Q: What does SevenNet-0 (machine-learned potential) give for CoGe4 [P3121]?
A: The lowest optical phonon at the zone centre (negative if imaginary) is 51.32 cm⁻¹.

Task: estimate the MACE-MPA-0 (machine-learned potential) result for Mo5Sb4 [I4/m].
Answer: lowest optical phonon at the zone centre (negative if imaginary) 65.73 cm⁻¹

Q: What does PBEsol give for KLaSn2O6 [P4/mmm]?
A: The lowest optical phonon at the zone centre (negative if imaginary) is 35.67 cm⁻¹.

Q: What does rVV10 give for TiSHBr [R3m]?
A: The lowest optical phonon at the zone centre (negative if imaginary) is 138.9 cm⁻¹, the onset of strong absorption (10 per μm) is 1.361 eV, the reflectance at 589 nm is 34.20 %, the refractive index at 589 nm is 3.766, the extinction coefficient at 589 nm is 0.421 and the refractive index at 193 nm is 1.343.

Q: What does PET-MAD-S 1.6 (machine-learned potential) give for BaCaP [P4/nmm]?
A: The lowest optical phonon at the zone centre (negative if imaginary) is 65.59 cm⁻¹.

Q: What does SG4 give for Cu2GeS2Te [Imm2]?
A: The lowest optical phonon at the zone centre (negative if imaginary) is 63.98 cm⁻¹.

Q: What does SevenNet-l3i5 (machine-learned potential) give for Nb4Ag [I4/m]?
A: The lowest optical phonon at the zone centre (negative if imaginary) is 91.96 cm⁻¹.

Q: What does LDA give for InGaSb2 [R-3m]?
A: The lowest optical phonon at the zone centre (negative if imaginary) is 67.39 cm⁻¹.

Q: What does MACE-MPA-0 (machine-learned potential) give for ScGaAl2O6 [P-3m1]?
A: The lowest optical phonon at the zone centre (negative if imaginary) is 110.7 cm⁻¹.

Task: estimate the PET-OMat-S (machine-learned potential) result for IrPd5 [C2/m].
Answer: lowest optical phonon at the zone centre (negative if imaginary) 101.2 cm⁻¹

Q: What does PET-MAD-S 1.6+D3(BJ) (machine-learned potential) give for C6H22Br4N2Sn [P-1] (at 1 GPa)?
A: The lowest optical phonon at the zone centre (negative if imaginary) is 42.93 cm⁻¹.

Q: What does SevenNet-l3i5 (machine-learned potential) give for HfCr2TiN2 [Pm]?
A: The lowest optical phonon at the zone centre (negative if imaginary) is 91.98 cm⁻¹.

Q: What does PBEsol give for Ta2Zn2C [R-3m]?
A: The lowest optical phonon at the zone centre (negative if imaginary) is 74.40 cm⁻¹.

Q: What does PET-OMat-S (machine-learned potential) give for Y2Cr2CSi2 [C2/m]?
A: The lowest optical phonon at the zone centre (negative if imaginary) is 148.9 cm⁻¹.

Task: estimate the CHGNet 0.3.0 (machine-learned potential) result for a two-dimensional structure of TaS2.
Answer: lowest optical phonon at the zone centre (negative if imaginary) 86.07 cm⁻¹

Q: What does PBEsol give for Rb2BaSiSe4 [I-42m]?
A: The lowest optical phonon at the zone centre (negative if imaginary) is -29.58 cm⁻¹.

Task: estimate the PET-OMat-S (machine-learned potential) result for Cd2CrAl3O8 [R-3m].
Answer: lowest optical phonon at the zone centre (negative if imaginary) 131.8 cm⁻¹

Q: What does PET-OMat-S (machine-learned potential) give for Ni13Co2 [C2/m]?
A: The lowest optical phonon at the zone centre (negative if imaginary) is 129.2 cm⁻¹.

Task: estimate the PET-OMAD-S (machine-learned potential) result for B2 RuGa [Pm-3m] ((001)-plane biaxial strain: -0.75%).
Answer: lowest optical phonon at the zone centre (negative if imaginary) 223.8 cm⁻¹

Task: estimate the PBEsol result for Nb4W2CoNi [R-3m].
Answer: lowest optical phonon at the zone centre (negative if imaginary) 101.9 cm⁻¹

Q: What does PET-OMat-S (machine-learned potential) give for MgPd4Cu4 [I4/mmm]?
A: The lowest optical phonon at the zone centre (negative if imaginary) is 116.8 cm⁻¹.

Task: estimate the PBEsol result for Sn2SeO5 [P-421c] (at the lattice parameters of Sn2SO5).
Answer: lowest optical phonon at the zone centre (negative if imaginary) 24.70 cm⁻¹

Task: estimate the PBEsol result for AsGa3N4 [Pmm2].
Answer: lowest optical phonon at the zone centre (negative if imaginary) -119.2 cm⁻¹

Q: What does PET-OMat-S (machine-learned potential) give for Zr3TaPt4Pd8 [I4/mmm]?
A: The lowest optical phonon at the zone centre (negative if imaginary) is 86.93 cm⁻¹.

Q: What does MACE-MPA-0 (machine-learned potential) give for TiNbMn4 [F-43m]?
A: The lowest optical phonon at the zone centre (negative if imaginary) is 98.23 cm⁻¹.

Task: estimate the PBEsol result for Mg3STe2 [P3m1].
Answer: lowest optical phonon at the zone centre (negative if imaginary) 23.25 cm⁻¹, mean electronic relative permittivity 5.260 and long-wavelength refractive index (mean over directions) 2.293

Task: estimate the PBEsol result for CsGeN [P4/nmm].
Answer: lowest optical phonon at the zone centre (negative if imaginary) 22.12 cm⁻¹, mean electronic relative permittivity 3.859, long-wavelength refractive index (mean over directions) 1.964 and birefringence (extraordinary less ordinary index) 0.127

Task: estimate the PBEsol result for BaCuTe2 [P4/nmm].
Answer: lowest optical phonon at the zone centre (negative if imaginary) 29.76 cm⁻¹

Task: estimate the r²SCAN result for LiPtNiGa [F-43m].
Answer: lowest optical phonon at the zone centre (negative if imaginary) 149.9 cm⁻¹

Q: What does r²SCAN give for tetragonal TlSe?
A: The lowest optical phonon at the zone centre (negative if imaginary) is 11.86 cm⁻¹.

Task: estimate the rVV10 result for C6H2F4O2 [P21/c] ((010)-plane biaxial strain: +1%).
Answer: lowest optical phonon at the zone centre (negative if imaginary) 47.21 cm⁻¹

Task: estimate the LDA result for BaSBr [C2/m].
Answer: lowest optical phonon at the zone centre (negative if imaginary) 41.46 cm⁻¹